DFT results

[rev-vdW-DF2//r2SCAN+rVV10] NiAl(110) with 1.1 Cl per nm² on the terrace, etch step *NiCl + *Cl → NiCl2(g) (the Ni is an adatom, and takes Cl from the terrace), 0.92 nm² cell (remark: not checked against measurements; a structure isn't fully relaxed; the saddle may be that of another motion): reverse barrier from the adsorbed products = 0.16 eV
[harmonic transition-state theory on RPBE//rev-vdW-DF2] reaction RuO(dmpd)* → RuO* + dmpd* on Ru(0001), dmpd: 2,4-dimethylpentadienyl (remark: the barrier may be far too high, as the path may not begin at the reactant's lowest pose; an earlier saddle may be higher): log10(k1/s⁻¹), forward step, T = 200 °C = 0.7, log10(k1/s⁻¹), forward step, T = 300 °C = 2.8, log10(k1/s⁻¹), forward step, T = 400 °C = 4.3, log10 of the reverse reaction rate per site in s⁻¹ at unit coverages and 300 °C = -0.6
[r2SCAN+rVV10] antipolar orthorhombic (Pbca) ZrO2 with Gd on 6.25% of the cation sites and compensating vacancies on 1.56% of the O sites, clamped to the polar phase's (111) plane at +2% biaxial strain, in its own lowest orientation, one quasi-random Zr30Gd2O63 cell (remark: not checked against measurements): ΔE vs. polar Pca21 film = -5.8 meV per formula unit
[DD-RSH-CAM] MgO (Fm-3m), interstitial N atom: d_min(N–O), q = +3 = 1.38 Å, d_min(N–O), q = +1 = 1.21 Å, d_min(N–O), q = 0 = 1.31 Å, d_min(N–O), q = -1 = 1.43 Å